Calculated properties

amorphous SiO2 bearing 4.1 silicon-bound CH3 groups per square nanometer, C atom (in a molecule with no bond to the surface; bonded to 2 H, N and C; one of 4 alike) of intact adsorbed SiH2(NEt2)2, coverage 0.69 per nm² | HSE06 ΔSCF on r2SCAN+rVV10 geometries (remark: its lab check passed, but had no case like this; one small patch, and a learned potential made the glass) | C 1s XPS binding energy referred to the vacuum level of the surface before adsorption and calibrated to a single measured peak: 290.05 eV